Simulation summary

Sc2ZrZn5 (I4/mmm, no. 139)
functional: DFT (r2SCAN)
states at the Fermi level per eV per atom of its element (Sc 3d): 1.23
states at the Fermi level per eV per atom of its element (Zr 4d): 0.72
states at the Fermi level per eV per atom of its element (Zn 3d): 0.013

Pd4Cu3Si (I4/mmm, no. 139)
functional: DFT (r2SCAN)
states at the Fermi level per eV per atom of its element (Pd 4d): 0.22
states at the Fermi level per eV per atom of its element (Cu 3d): 0.11
states at the Fermi level per eV per atom of its element (Si 3p): 0.46

FeNiPt4 (Cmmm, no. 65)
functional: DFT (r2SCAN)
states at the Fermi level per eV per atom of its element (Fe 3d): 0.39
states at the Fermi level per eV per atom of its element (Ni 3d): 0.69
states at the Fermi level per eV per atom of its element (Pt 5d): 0.40

CuAu8In2 (C2/m)
functional: DFT (r2SCAN)
states at the Fermi level per eV per atom of its element (Cu 3d): 0.098
states at the Fermi level per eV per atom of its element (Au 5d): 0.080
states at the Fermi level per eV per atom of its element (In 5s): 0.12
states at the Fermi level per eV per atom of its element (In 5p): 0.41

Mg4Pd2PtAg (R-3m, no. 166)
functional: DFT (r2SCAN)
states at the Fermi level per eV per atom of its element (Pd 4d): 0.16
states at the Fermi level per eV per atom of its element (Pt 5d): 0.21
states at the Fermi level per eV per atom of its element (Ag 4d): 0.039

CaCo3As2 (C2/m, no. 12)
functional: DFT (r2SCAN)
states at the Fermi level per eV per atom of its element (Ca 3d): 0.19
states at the Fermi level per eV per atom of its element (Co 3d): 0.67
states at the Fermi level per eV per atom of its element (As 4s): 0.019
states at the Fermi level per eV per atom of its element (As 4p): 0.28

SrCo2Ga2 (Fddd, no. 70)
functional: DFT (r2SCAN)
states at the Fermi level per eV per atom of its element (Sr 4d): 0.099
states at the Fermi level per eV per atom of its element (Co 3d): 0.33
states at the Fermi level per eV per atom of its element (Ga 4s): 0.016
states at the Fermi level per eV per atom of its element (Ga 4p): 0.17

Sr3ReO6 (P21/c, no. 14)
functional: DFT (r2SCAN)
states at the Fermi level per eV per atom of its element (Sr 4d): 0.020
states at the Fermi level per eV per atom of its element (Re 5d): 0.49
states at the Fermi level per eV per atom of its element (O 2p): 0.053

Nb3B3C (Cmcm, no. 63)
functional: DFT (r2SCAN)
states at the Fermi level per eV per atom of its element (Nb 4d): 0.41
states at the Fermi level per eV per atom of its element (B 2p): 0.043
states at the Fermi level per eV per atom of its element (C 2p): 0.12

HfAu5 (Cmmm, no. 65)
functional: DFT (r2SCAN)
states at the Fermi level per eV per atom of its element (Hf 5d): 1.05
states at the Fermi level per eV per atom of its element (Au 5d): 0.11

Rh3Ir4 (I4/mmm, no. 139)
functional: DFT (r2SCAN)
states at the Fermi level per eV per atom of its element (Rh 4d): 0.99
states at the Fermi level per eV per atom of its element (Ir 5d): 0.79

Co2NbIn (Fm-3m, no. 225)
functional: DFT (r2SCAN)
states at the Fermi level per eV per atom of its element (Co 3d): 0.16
states at the Fermi level per eV per atom of its element (Nb 4d): 0.37
states at the Fermi level per eV per atom of its element (In 5s): 0.004
states at the Fermi level per eV per atom of its element (In 5p): 0.093

V5GaSi2 (I4/mcm, no. 140)
functional: DFT (r2SCAN)
states at the Fermi level per eV per atom of its element (V 3d): 1.07
states at the Fermi level per eV per atom of its element (Si 3p): 0.082
states at the Fermi level per eV per atom of its element (Ga 4s): 0.008
states at the Fermi level per eV per atom of its element (Ga 4p): 0.15

Y4RuGa (C2/c, no. 15)
functional: DFT (r2SCAN)
states at the Fermi level per eV per atom of its element (Y 4d): 0.88
states at the Fermi level per eV per atom of its element (Ru 4d): 0.32
states at the Fermi level per eV per atom of its element (Ga 4s): 0.025
states at the Fermi level per eV per atom of its element (Ga 4p): 0.46

In2Se3 (indium(III) selenide) (R-3c, no. 167)
functional: r²SCAN+rVV10
states at the Fermi level per eV per atom of its element (In 5s): 0.00
states at the Fermi level per eV per atom of its element (In 5p): 0.00
states at the Fermi level per eV per atom of its element (Se 4p): 0.010

Mg4Ag5Ga2 (C2/m, no. 12)
functional: DFT (r2SCAN)
states at the Fermi level per eV per atom of its element (Ag 4d): 0.037
states at the Fermi level per eV per atom of its element (Ga 4s): 0.084
states at the Fermi level per eV per atom of its element (Ga 4p): 0.47

Er5Mg24 (I-43m, no. 217)
functional: DFT (r2SCAN)
states at the Fermi level per eV per atom of its element (Er 5d): 1.66

Sr2Pt3AuSn4 (P-4m2)
functional: DFT (r2SCAN)
states at the Fermi level per eV per atom of its element (Sr 4d): 0.42
states at the Fermi level per eV per atom of its element (Pt 5d): 0.24
states at the Fermi level per eV per atom of its element (Au 5d): 0.11
states at the Fermi level per eV per atom of its element (Sn 5s): 0.039
states at the Fermi level per eV per atom of its element (Sn 5p): 0.45

Ta4NbW3 (Pmmm)
functional: DFT (r2SCAN)
states at the Fermi level per eV per atom of its element (Ta 5d): 0.65
states at the Fermi level per eV per atom of its element (Nb 4d): 1.20
states at the Fermi level per eV per atom of its element (W 5d): 0.77

Sr2Pd6BAs (R-3m, no. 166)
functional: DFT (r2SCAN)
states at the Fermi level per eV per atom of its element (Sr 4d): 0.27
states at the Fermi level per eV per atom of its element (Pd 4d): 0.35
states at the Fermi level per eV per atom of its element (B 2p): 0.44
states at the Fermi level per eV per atom of its element (As 4s): 0.026
states at the Fermi level per eV per atom of its element (As 4p): 0.80

TiMn12 (P-4m2, no. 115)
functional: DFT (r2SCAN)
states at the Fermi level per eV per atom of its element (Ti 3d): 0.78
states at the Fermi level per eV per atom of its element (Mn 3d): 0.32

Ag5Ga2Sn2 (P-1, no. 2)
functional: DFT (r2SCAN)
states at the Fermi level per eV per atom of its element (Ag 4d): 0.050
states at the Fermi level per eV per atom of its element (Ga 4s): 0.11
states at the Fermi level per eV per atom of its element (Ga 4p): 0.32
states at the Fermi level per eV per atom of its element (Sn 5s): 0.074
states at the Fermi level per eV per atom of its element (Sn 5p): 0.43

C49 titanium digermanide
functional: DFT (r2SCAN)
states at the Fermi level per eV per atom of its element (Ti 3d): 0.59
states at the Fermi level per eV per atom of its element (Ge 4s): 0.011
states at the Fermi level per eV per atom of its element (Ge 4p): 0.076

SrIr2PdGa4 (R-3m, no. 166)
functional: DFT (r2SCAN)
states at the Fermi level per eV per atom of its element (Sr 4d): 0.38
states at the Fermi level per eV per atom of its element (Ir 5d): 0.48
states at the Fermi level per eV per atom of its element (Pd 4d): 0.21
states at the Fermi level per eV per atom of its element (Ga 4s): 0.039
states at the Fermi level per eV per atom of its element (Ga 4p): 0.26

YbPd2Si (Pnma, no. 62)
functional: DFT (r2SCAN)
states at the Fermi level per eV per atom of its element (Yb 5d): 0.40
states at the Fermi level per eV per atom of its element (Yb 4f): 4.14
states at the Fermi level per eV per atom of its element (Pd 4d): 0.20
states at the Fermi level per eV per atom of its element (Si 3p): 0.40

La2Cu7Zn2Al (P2/m, no. 10)
functional: DFT (r2SCAN)
states at the Fermi level per eV per atom of its element (La 5d): 1.20
states at the Fermi level per eV per atom of its element (La 4f): 0.087
states at the Fermi level per eV per atom of its element (Cu 3d): 0.11
states at the Fermi level per eV per atom of its element (Zn 3d): 0.012
states at the Fermi level per eV per atom of its element (Al 3p): 0.45

HfTi2Al2 (P4/mbm, no. 127)
functional: DFT (r2SCAN)
states at the Fermi level per eV per atom of its element (Hf 5d): 0.59
states at the Fermi level per eV per atom of its element (Ti 3d): 0.81
states at the Fermi level per eV per atom of its element (Al 3p): 0.13

SrCu4Ag (F-43m, no. 216)
functional: DFT (r2SCAN)
states at the Fermi level per eV per atom of its element (Sr 4d): 0.97
states at the Fermi level per eV per atom of its element (Cu 3d): 0.14
states at the Fermi level per eV per atom of its element (Ag 4d): 0.022

IrTeSe2 (P1, no. 1)
functional: DFT (r2SCAN)
states at the Fermi level per eV per atom of its element (Ir 5d): 0.025
states at the Fermi level per eV per atom of its element (Te 5s): 0.002
states at the Fermi level per eV per atom of its element (Te 5p): 0.032
states at the Fermi level per eV per atom of its element (Se 4p): 0.033

Mg2Au (Pnma, no. 62)
functional: DFT (r2SCAN)
states at the Fermi level per eV per atom of its element (Au 5d): 0.036

Mg2Pd3In3 (P63/mcm, no. 193)
functional: DFT (r2SCAN)
states at the Fermi level per eV per atom of its element (Pd 4d): 0.11
states at the Fermi level per eV per atom of its element (In 5s): 0.047
states at the Fermi level per eV per atom of its element (In 5p): 0.27

HfNi6Al6 (Immm)
functional: DFT (r2SCAN)
states at the Fermi level per eV per atom of its element (Hf 5d): 0.88
states at the Fermi level per eV per atom of its element (Ni 3d): 0.54
states at the Fermi level per eV per atom of its element (Al 3p): 0.31